LDA gives Ni1 Ti2 W1 (space group Fm-3m) (uniaxial strain ∥ [001]: +1%) a volume of 13.9 Å³/atom.
LDA predicts that Ge1 K1 P1 (space group P3m1) has a hole mass (harmonic mean over directions) of 0.300 m_e, a shear modulus (Hill average) of 25.82 GPa, a Young's modulus (Hill average) of 64.40 GPa, an elastic constant C11 of 94.12 GPa and an elastic constant C12 of 22.74 GPa.
PBEsol+DMFT predicts that vanadium dioxide(R) has a largest lasting moment of a d shell in the paramagnet of 0.650 μB, a largest instantaneous moment of a d shell of 1.575 μB and a mass enhancement of the quasiparticles of 2.022.
HSE06 gives Cs1 Li1 O1 (space group P4/nmm) (remark: doubtful: it includes the strain energy of another functional's geometry) an energy of formation of -1.38 eV/atom.
vdW-DF-C09 gives Ca1 F6 Mn1 (space group R-3m) (lattice fixed to that of SrMnF6) a largest spin moment on one atom of 2.648 μB.
r²SCAN+rVV10 predicts that F8 In2 Ta1 (space group C2/m) has a density of states within about 0.4 eV of the Fermi level of 0.051 states/eV per atom.
r2SCAN gives SrMgPO4F (space group C2/c) (remark: without LO-TO splitting) a top optical phonon of 1049 cm-1.
PBEsol predicts that α-germanium monotelluride (space group R3m) (uniaxial strain ∥ [1-100]: +1%) has a lowest optical phonon at the zone centre (negative if imaginary) of 62.09 cm⁻¹.
LDA predicts that digallium tritelluride (Ga2Te3) (space group R-3m) (lattice fixed to that of In2Te3) (remark: without LO-TO splitting) has a top optical phonon of 159 cm-1.
SG4 gives Re3 Si4 (space group I4/mmm) (under 8 GPa) a volume of 12.6 Å³/atom.
PBEsol+D3 predicts that As1 Ga6 P3 Sb2 (space group P1) (remark: doubtful: it includes the strain energy of another functional's geometry) has an energy of formation of -0.26 eV/atom.
r²SCAN+D3(BJ) gives Br4ICl3 (space group Imm2) a mean electronic relative permittivity of 5.444 and a long-wavelength refractive index (mean over directions) of 2.333.
LDA predicts that Al2 Au1 Li1 S4 (space group I-4) has a calculated band gap of 1.82 eV.
LDA gives zinc(II) selenide (ZnSe) ((110)-plane biaxial strain: -1%) an energy relative to the unstrained cell of 2.065 meV/atom and a mean in-plane stress, positive in tension of -1.335 GPa.
WC predicts that Rh1 V1 (space group P2/m) ((001)-plane biaxial strain: +1%) has a density of states within about 0.2 eV of the Fermi level of 0.772 states/eV per atom.
PET-MAD-S 1.6 (machine-learned potential) predicts that YAlO3 (space group Imma) (-3% uniaxial strain along [100]) has an energy relative to the unstrained cell of 10.86 meV/atom and a uniaxial stress, positive in tension of -11.69 GPa.
AM05 gives Na3LiCl4 (space group Imm2) a mean electronic relative permittivity of 2.270 and a long-wavelength refractive index (mean over directions) of 1.506.
PBEsol on HSE06 bands+SOC gives silicon phosphide (SiP) (space group R3m) (remark: doubtful) an electron mobility at 300 K (mean over directions) of 365.7 cm²/(V s), an electron mobility at 300 K (in the basal plane) of 459.7 cm²/(V s), an electron mobility at 300 K (along c) of 177.7 cm²/(V s), a hole mobility at 300 K (mean over directions) of 368.9 cm²/(V s) and a hole mobility at 300 K (along c) of 876.6 cm²/(V s).
PBEsol gives HfZr4 (space group Immm) (+2% biaxial strain in the (010) plane) a volume of 22.6 Å³/atom.
vdW-DF2 gives H1 Ir1 S1 Se1 (space group R3m) a volume of 20.2 Å³/atom.
DD-RSH-CAM gives Mg3 O8 Sn1 Zn3 (space group C2/m) (lattice fixed to that of Mg3Zn3GeO8) a calculated band gap of 5.76 eV.
PET-OMat-S (machine-learned potential) gives Cu1 Mg3 Si2 Y3 (space group P-62m) a volume of 21.3 Å³/atom.
PET-OMAD-S (machine-learned potential) predicts that CaSn3Se4 (space group Pm-3m) has a shear modulus (Hill average) of 23.99 GPa, a Young's modulus (Hill average) of 62.64 GPa, a highest zone-centre vibration of the computed cell of 174.3 cm⁻¹, an energy of mixing from SnSe and CaSe in the Fm-3m structure of -0.199 meV/atom, a Poisson's ratio (Hill average) of 0.305 and a longitudinal speed of sound in a polycrystal of 3.894 km/s.
PBEsol predicts that N3 Nb2 V4 (space group C2) has a lowest optical phonon at the zone centre (negative if imaginary) of 168.7 cm⁻¹.
r²SCAN+rVV10 predicts that Al1 Au1 S2 (space group P2/c) (uniaxial strain ∥ [001]: +2.25%) has an energy relative to the unstrained cell of 3.563 meV/atom and a uniaxial stress, positive in tension of 2.692 GPa.
r2SCAN predicts that Pd2 Ta1 (space group Immm) ((100)-plane biaxial strain: -0.75%) has a density of states within about 0.2 eV of the Fermi level of 0.552 states/eV per atom, a mean Fermi velocity of 5.305 10⁵ m/s, an energy relative to the unstrained cell of 1.545 meV/atom and a mean in-plane stress, positive in tension of -2.170 GPa.
r2SCAN predicts that ordered KCl0.2I0.8 (space group Immm) (remark: without LO-TO splitting) has a top optical phonon of 145 cm-1.
PBEsol gives Au2 S3 Sn1 Te1 Zn1 (space group Cm) (remark: without LO-TO splitting) a top optical phonon of 325 cm-1.
PBEsol gives Cu1 Hf1 Ti1 (space group P4/mmm) a phonon-limited resistivity at 300 K of 41.2 μΩ cm.
HSEsol gives Br4 Cu2 K1 Li1 (space group I222) a calculated band gap of 3.31 eV.
revM11 predicts that Al1 In2 N3 (space group P3m1) (uniaxial strain ∥ [0001]: -1%) has a calculated smallest direct gap of 6.848 eV.
MACE-MPA-0 (machine-learned potential) gives N1 Ru1 Zr1 (space group P4/nmm) (remark: without LO-TO splitting) a top optical phonon of 486 cm-1.